Formula	Space group	Method	Result
H5As2PO10	P-1	r2SCAN+D3(BJ)	mean distance from P to its 4 nearest neighbours 1.685 Å
As2PN5	Cm	GGA-PBEsol	mean distance from P to its 4 nearest neighbours 1.767 Å; mean distance from As to its 4 nearest neighbours 1.824 Å
Sb2AsPO10	C2	GGA-PBE	mean distance from P to its 4 nearest neighbours 1.566 Å; mean distance from As to its 4 nearest neighbours 1.716 Å
Ga2Al2NP3	Pm	GGA-PBE	mean distance from P to its 4 nearest neighbours 2.351 Å
Ga3Al2P5	Cm	LDA	mean distance from P to its 4 nearest neighbours 2.345 Å
Al2B2SbP3	Fmm2	GGA-PBEsol	mean distance from P to its 4 nearest neighbours 2.194 Å
Ga4P2NAs	Pm	GGA-PBE	mean distance from P to its 4 nearest neighbours 2.374 Å; mean distance from N to its 4 nearest neighbours 2.082 Å
Ga3Al2As2P3	Cm	LDA	mean distance from P to its 4 nearest neighbours 2.353 Å; mean distance from As to its 4 nearest neighbours 2.423 Å
Ga7AlSb2PAs5	Pm	GGA-PBEsol	mean distance from P to its 4 nearest neighbours 2.417 Å; mean distance from Sb to its 4 nearest neighbours 2.596 Å
InGa2Al3P6	Cm	GGA-PBEsol	mean distance from P to its 4 nearest neighbours 2.394 Å
Ga3Al3Sb5P	Cm	GGA-PBEsol	mean distance from P to its 4 nearest neighbours 2.435 Å; mean distance from Sb to its 4 nearest neighbours 2.648 Å
Ga5AlPN2As3	Pm	GGA-PBEsol	mean distance from P to its 4 nearest neighbours 2.349 Å; mean distance from N to its 4 nearest neighbours 2.077 Å
Tl2Ti2AsPSe10	Cm	GGA-PBE	mean distance from P to its 4 nearest neighbours 2.230 Å; mean distance from As to its 4 nearest neighbours 2.360 Å
Al6As2PSb3	Pmm2	GGA-PBEsol	mean distance from P to its 4 nearest neighbours 2.424 Å
In3Ga2Al3P3N5	Cm	GGA-PBEsol	mean distance from P to its 4 nearest neighbours 2.348 Å; mean distance from N to its 4 nearest neighbours 2.081 Å
InAl3N2AsP	Pm	GGA-PBE	mean distance from P to its 4 nearest neighbours 2.366 Å; mean distance from As to its 4 nearest neighbours 2.407 Å
In5GaP2As4	Pm	GGA-PBE	mean distance from P to its 4 nearest neighbours 2.574 Å
In4Al4AsP3Bi4	Imm2	GGA-PBEsol	mean distance from P to its 4 nearest neighbours 2.525 Å
Ga3AsP2O12	C2	GGA-PBEsol	mean distance from P to its 4 nearest neighbours 1.543 Å; mean distance from As to its 4 nearest neighbours 1.706 Å
In2Ga4As5P	Cm	r²SCAN	mean distance from P to its 4 nearest neighbours 2.440 Å; mean distance from As to its 4 nearest neighbours 2.517 Å